DFT results

[optB88-vdW//rev-vdW-DF2] dissociation of adsorbed SiH2Cl2 into SiH2Cl* and Cl* on Si-terminated Mo5Si3(110) (remark: the same calculation in rev-vdW-DF2 missed its lab check; it probably has a faster way to split): activation barrier from the adsorbed reactant = 1.09 eV, energy of the transition state relative to the gas-phase reactant = -0.18 eV
[r2SCAN+rVV10] bare Ru(0001), reaction SiH(NMe2)3 → Si(NMe2)3* + H* (SiH(NMe2)3 = tris(dimethylamino)silane), 1.01 nm² cell (remark: not checked against measurements): reaction energy (from the separated reactants to the adsorbed products) = -3.76 eV
[r2SCAN meta-GGA] silicon substituted for aluminum at the coincidence interface of Al3Sc(111) and oxygen-terminated alpha-quartz SiO2(0001), one solute atom per 0.87 nm², matched at 3:4 surface cells, rotated by 30°, SiO2 strained by 1.7% and 1.7% (remark: not checked against measurements; an idealized interface, with no sites tried inside the SiO2; the partner has distorted; a lower structure may exist): segregation energy from a substitutional site in bulk Al3Sc (negative if bound) (most stable site) = -0.68 eV
[HSE06 ΔSCF on r2SCAN geometries] amorphous ternary oxide containing indium and zinc in a mole ratio of 1 to 5, O atom (of a hydroxyl; neighbours Zn at 1.98 Å (which has 4 O), Zn at 2.00 Å (4 O), Zn at 2.13 Å (4 O); H at 0.968 Å; 0.97 Å from the defect) at interstitial H (charge +1; as a hydroxyl; nearest metals Zn at 2.5 Å, Zn at 2.5 Å, Zn at 2.6 Å, Zn at 2.7 Å and Zn at 2.8 Å) (remark: a learned potential made the glass; includes a lasting rearrangement of the glass; without the cell's charged background, about 0.2 eV higher per unit of positive charge): core-level O 1s binding-energy shift (relative to its element's mean in the defect-free film) = 2.57 eV
[B2GP-PLYP-D3(BJ)//ωB97X-D3(BJ)] ionizing collision of an electron with a free Al(O)H molecule producing AlO + H⁺ + 2e (remark: not checked against measurements): thermochemical threshold energy at 0 K = 16.79 eV
[DLPNO-CCSD(T)/CBS//B3LYP-D4 plus ωB97M-V/SMD solvation with no outer waters and a literature proton hydration energy] solution-phase ionization [OsO4(OH)]⁻ + H2O ⇄ [OsO4(OH)2]²⁻ + H⁺ (solvent: water) (remark: the same calculation in ωB97M-V/SMD missed its lab check; the method's mean absolute error on like measurements is 4.4 log units): pKa at 25 °C = 23.5
[DLPNO-CCSD(T)/CBS//B3LYP-D4 plus ωB97M-V/SMD solvation] HF attack on SiH2(NH2)–NHSiH3 (molecular model of hydrogen-rich SiN_x or polysilazane) in water with cleavage of the Si–N bond, 3 further explicit waters, etchant at 1 mol/L, associative path (remark: this method missed its lab check): Gibbs energy of the reactant complex relative to the separated reactants (25 °C) = 14.9 kJ/mol, Gibbs energy of the first transition state relative to the separated reactants (Si-F forms, 25 °C) = 22.0 kJ/mol, Gibbs energy of the first intermediate relative to the separated reactants (adduct, 25 °C) = -42.1 kJ/mol, Gibbs energy of the second transition state relative to the separated reactants (Si-O forms and 2 H transfers, 25 °C) = 28.6 kJ/mol, Gibbs energy of the second intermediate relative to the separated reactants (adduct, 25 °C) = -41.8 kJ/mol, Gibbs energy of the product complex relative to the separated reactants (25 °C) = -69.2 kJ/mol
[PBEsol on HSE06 geometries] monoclinic Ga2O3, Al_Ga-Vac_Ga, charge -1, spin 1, on the Ga site with 4 O at a mean 1.84 Å and the Ga site with 4 O at a mean 1.84 Å, about C2h symmetry, nucleus: Ga with 4 O at 1.82 to 1.88 Å, 3.23 Å from the atom with the most spin, mean of 4 alike (remark: the isotropic part lacks core polarization): isotropic ⁶⁹Ga hyperfine coupling a = -2.35 MHz, axial ⁶⁹Ga hyperfine coupling b (A∥ = a + 2b) = 0.19 MHz